Calculated properties

Calculations on a neutral Bi vacancy in Bi2TmO4Cl in P4/mmm (pure-element reservoirs, 32-atom supercell) with HSE06 (remark: doubtful: it includes the strain energy of another functional's geometry) yield a formation energy E_f of 7.96 eV.
With BEEF-vdW, we obtain for Ni incorporated on the Si sublattice (site 2 of 3) in Mg9Si5 in P63/m (substitution level 1/10) a DOS within ~0.4 eV of E_F of 0.249 states/eV per atom.
With r2SCAN, we obtain for LuRbPo2 in R-3m an elastic tensor component C44 of 18.44 GPa, a Poisson's ratio (Voigt–Reuss–Hill average) of 0.242, a polycrystalline longitudinal sound velocity of 2.633 km s⁻¹, a transverse acoustic velocity v_T in polycrystalline form of 1.536 km s⁻¹ and a θ_D from the mean sound velocity of 149.6 K.
Calculations on the (110) face of SnTa2O6 in C2/m (14.1 Å thick layer) with LDA (remark: doubtful: it includes the strain energy of another functional's geometry) yield a surface formation energy of 0.70 J m-2.